Computed values

crystal & space group & case & theory & result \\
\hline
La2Sc2Bi2P & I4/mmm & - & HSE06 hybrid DFT & density of states within about 0.4 eV of the Fermi energy 0.671 states/eV per atom \\
Pd5 Si2 Y2 & #123 & neutral interstitial Ar atom (Ar$_{\mathrm{i}}$), 36-site supercell & OFR2 & density of states within about 0.4 eV of the Fermi energy 0.336 states/eV per atom \\
Fe4 Mn2 Ni5 Pd1 & #10 & neutral Ni vacancy (V$_{\mathrm{Ni}}$) (next to 6 Fe, 2 Mn, 3 Ni and 1 Pd), 24-site supercell & HSE06 hybrid DFT & density of states within about 0.4 eV of the Fermi energy 0.365 states/eV per atom; near-E$_{F}$ spin polarization -39.50 %; total spin moment per cell 46.77 Bohr magnetons; largest atomic spin magnetic moment 3.909 Bohr magnetons \\
Au3 Si1 Y2 & #25 & - & r2SCAN meta-GGA & density of states within about 0.4 eV of the Fermi energy 0.431 states/eV per atom \\
Ca5Ge3H & I4/mcm & neutral Ge vacancy (9-fold site), 36-atom cell & DFT-LDA & density of states within about 0.4 eV of the Fermi energy 0.427 states/eV per atom \\
Bi1 La6 Sb3 Te2 & #2 & neutral Te vacancy (V$_{\mathrm{Te}}$), 36-site supercell & r2SCAN meta-GGA & density of states within about 0.4 eV of the Fermi energy 0.448 states/eV per atom \\
P3 V5 & #193 & C dopant on a P site (C$_{\mathrm{P}}$), 1/12 substitution & HSE03+SOC & density of states within about 0.4 eV of the Fermi energy 0.621 states/eV per atom \\
ordered Co$_{5}$Mo$_{0.5}$W$_{0.5}$Si$_{4}$ & #139 & - & DFT (PBEsol) & density of states within about 0.4 eV of the Fermi energy 0.679 states/eV per atom; near-E$_{F}$ spin polarization -3.11 %; largest atomic spin magnetic moment 0.503 Bohr magnetons; excess enthalpy over a mechanical mixture of P4/mmm Co$_{5}$WSi$_{4}$ and P4/mmm Co$_{5}$MoSi$_{4}$ -0.961 meV per atom \\